r²SCAN+rVV10 predicts that triclinic C4H9NOS2 (No. 2) has a hole effective mass along a direction 17° from [111] of 2.4 mₑ, a hole effective mass along a direction 20° from [1−10] of 5.1 mₑ and a hole effective mass along a direction 21° from [10−1] of 12 mₑ.

r2SCAN predicts that tetragonal Mg2ZrRh4Ga (No. 123) (remark: metallic, and in good metals electrons carry most of the heat) has a K/μ of 2.10, a vl of 5.62 km s⁻¹, a transverse sound velocity of 3.03 km s⁻¹, a mean acoustic wave velocity of 3.38 km s⁻¹, a Debye temp. of 409 K and a minimum phonon thermal conductivity of 1.1 W/mK.

r²SCAN+rVV10 shifted to the HSE06 gap predicts that triclinic C10H16O5 (No. 2) has a lowest photon energy with direct absorption coefficient α_dir ≥ 1 μm⁻¹ of 6.00 eV, a calculated absorption onset relative to the band gap of 0.18 eV, a lowest photon energy with direct absorption coefficient α_dir ≥ 10 μm⁻¹ of 7.98 eV, an α_dir(589 nm) of 0.00 per μm and an ideal solar conversion efficiency of a 0.5 micron thick PV cell without phonon-assisted absorption of 0.0 %.

r2SCAN predicts that monoclinic La2RuCu3 (No. 8) has a small-sphere absorption in water over the 400–700 nm range of 14 μm²/μm³ and a small-sphere absorption in water over the 700–1350 nm range of 4.1 μm²/μm³.

r²SCAN+rVV10 gives KPb2Cl5 (P21/c) a hole mass 13° off the ab-plane normal of 1.4 mₑ, an effective hole mass parallel to b of 2.9 mₑ and an effective mass of holes at 13° to the a-axis of 4.2 mₑ.

r2SCAN predicts that monoclinic Ag2PdPt3S8 (No. 10) has an energy above hull (E_hull) of 19 meV/atom, a cohesive energy of 3.97 eV atom⁻¹, a ρ of 7.11 g/cc and a ΔHf (incl. SOC) of -0.362 eV atom⁻¹.

r2SCAN gives orthorhombic SrLaNi2Ge4 (No. 38) a Vzz at the Sr nucleus of 1.75 ×10²¹ V/m², an asymmetry parameter of the electric field gradient at Sr of 0.85, a Sr quadrupolar coupling magnitude of 12.9 MHz, a Sr NQR frequency ν_NQR (highest line) of 2.02 MHz, a Vzz at the La nucleus of -3.99 ×10²¹ V/m² and an asymmetry parameter of the electric field gradient at La of 0.83.

r2SCAN gives orthorhombic Ba2Pt5Cu5 (No. 47) a small-sphere absorption in water over the 400–700 nm range of 15 μm²/μm³ and a small-sphere absorption in water over the 700–1350 nm range of 3.5 μm²/μm³.